Calculated properties

Zn2CrN3 in Cmc2_1 | HSE06 | calculated least direct gap 1.23 eV